## CH2NC/Ru(0001) adsorption system
optB88-vdW//rev-vdW-DF2 results
remark: the same calculation in rev-vdW-DF2 missed its lab check
energy of formation from CH4(g), NH3(g) and H2(g): 2.54 eV